At the DFT (PBEsol) level, Ti substituting for V in VPO4F (space group C2/c) (1 in 4) shows a unit-cell edge length a of 7.196 angstrom, a length of lattice vector b of 7.237 angstrom, a cell parameter along the c axis of 7.210 angstrom, an average nearest-neighbor distance at the 6-coordinate dopant site of 1.917 angstrom and a change in average atomic volume of 1.145 %.
At the r2SCAN meta-GGA level, F substituting for O (site 1 of 3) in SrGa2O4 (space group Ama2) (1 in 24) shows a unit-cell edge length a of 8.655 angstrom, a length of lattice vector b of 9.005 angstrom, a cell parameter along the c axis of 5.342 angstrom, an average nearest-neighbor distance at the 2-coordinate dopant site of 1.986 angstrom and a change in average atomic volume of 1.473 %.
According to r2SCAN meta-GGA, substitutional Hf on the Nb site (Hf_Nb) in NbW7 (space group P4/mmm) (site fraction 1/4) has a unit-cell edge length a of 4.505 angstrom, a cell parameter along the c axis of 6.375 angstrom, an average nearest-neighbor distance at the 8-coordinate dopant site of 2.792 angstrom and a change in average atomic volume of 0.355 %.
At the HSE06 hybrid DFT level, substitutional Ge on the Mn site (Ge_Mn) in F5FrMnRb (space group Pmmm) (site fraction 1/4) shows a unit-cell edge length a of 4.197 angstrom, a length of lattice vector b of 6.175 angstrom, a cell parameter along the c axis of 6.764 angstrom, an average nearest-neighbor distance at the 4-coordinate dopant site of 1.798 angstrom and a change in average atomic volume of 1.752 %.
According to r2SCAN meta-GGA, BiN2Sc4Sn (space group P-6m2) has a unit-cell edge length a of 3.339 angstrom, a cell parameter along the c axis of 14.36 angstrom, a density of 6.413 g/cm^3, an average nearest-neighbor distance ⟨d_NN⟩ of 2.459 angstrom and a minimum atomic pair distance r_min of 2.235 angstrom.
According to r2SCAN meta-GGA, substitutional Tl on the Ga site (Tl_Ga) in Ga4TaZn2 (space group I4/mmm) (site fraction 1/16) has a unit-cell edge length a of 5.573 angstrom, a cell parameter along the c axis of 7.707 angstrom, an average nearest-neighbor distance at the 10-coordinate dopant site of 2.892 angstrom and a change in average atomic volume of 2.318 %.
At the r2SCAN meta-GGA level, Ga2PSb (space group P3m1) shows a unit-cell edge length a of 4.087 angstrom, a cell parameter along the c axis of 13.49 angstrom, a density of 4.971 g/cm^3, an average nearest-neighbor distance ⟨d_NN⟩ of 2.458 angstrom and a minimum atomic pair distance r_min of 2.363 angstrom.
According to r2SCAN meta-GGA, Ag4CaPd2 (space group I4/mmm) has a unit-cell edge length a of 6.917 angstrom and a cell parameter along the c axis of 5.413 angstrom.
At the r2SCAN meta-GGA level, BeAl2Te4 (space group I-4) shows a unit-cell edge length a of 5.883 angstrom and a cell parameter along the c axis of 11.81 angstrom.
According to r2SCAN meta-GGA, Ga3PdSc4 (space group P4/mmm) has a unit-cell edge length a of 3.337 angstrom, a cell parameter along the c axis of 13.26 angstrom, a density of 5.569 g/cm^3, an average nearest-neighbor distance ⟨d_NN⟩ of 2.879 angstrom and a minimum atomic pair distance r_min of 2.854 angstrom.
At the r2SCAN meta-GGA level, substitutional Sn on the Ge site (Sn_Ge) in GeRhZr4 (space group I422) (site fraction 1/4) shows a unit-cell edge length a of 6.661 angstrom, a cell parameter along the c axis of 5.466 angstrom, an average nearest-neighbor distance at the 10-coordinate dopant site of 2.900 angstrom and a change in average atomic volume of 1.969 %.
At the r2SCAN meta-GGA level, substitutional Li on the Ti site (Li_Ti) in IrSiTi (space group Pnma) (site fraction 1/8) shows a unit-cell edge length a of 6.224 angstrom, a length of lattice vector b of 3.879 angstrom, a cell parameter along the c axis of 7.183 angstrom, an average nearest-neighbor distance at the 11-coordinate dopant site of 2.799 angstrom and a change in average atomic volume of -0.034 %.